Calculated properties

| crystal | space group | case | functional | remark | volume [Å³ per atom] |
|---|---|---|---|---|---|
| CoCu8 | I4/mmm | - | DFT (r2SCAN) | - | 11.5 |
| monoclinic HfTi$_{3}$Se$_{8}$ | C2/m, #12 | - | DFT-PBEsol | - | 21.5 |
| Rh5Fe | P4/mmm | at 10 GPa | DFT-PBEsol | not the ground state | 12.7 |
| hexagonal HfCuSn | P6$_{3}$/mmc, #194 | - | DFT (r2SCAN) | - | 18.1 |
| tetragonal Mn$_{2}$Ir$_{4}$GaAl | P4/mmm, #123 | - | hybrid DFT (HSE06) | - | 13.9 |
| monoclinic W$_{2}$Te | C2/m, #12 | - | DFT (r2SCAN) | - | 19.8 |
| monoclinic SrPdIn$_{3}$Ga | Cm, #8 | -1.5% [010] uniaxial strain | hybrid DFT (HSE06) | - | 23.5 |
| monoclinic WIr$_{3}$Co$_{2}$ | C2/m, #12 | -1.5% [001] uniaxial strain | MACE-MPA-0 (machine-learned potential) | - | 13.6 |
| tetragonal HfTi$_{5}$Si$_{4}$ | P4/m, #83 | - | mBEEF | - | 15.4 |
| Cd3Hg5Se4Te4 | R3m | - | Stillinger-Weber (force field) | - | 30.8 |
| orthorhombic NaZn$_{2}$AlSe$_{4}$ | Ama2, #40 | - | N12 | - | 24.4 |
| tetragonal MoZn$_{4}$Cd$_{2}$ | I4/mmm, #139 | - | r²SCAN+rVV10 | - | 17.5 |
| tetragonal PbLiSeF | P4/nmm, #129 | - | PET-MAD-S 1.6 (machine-learned potential) | - | 19.3 |
| MnN | I4/mmm | - | DFT-PBEsol | - | 8.5 |
| La4SiGeBr4 | P2/m | - | rev-vdW-DF2 | - | 33.1 |
| tetragonal Nb$_{8}$Cu | I4/mmm, #139 | - | SevenNet-0 (machine-learned potential) | - | 17.7 |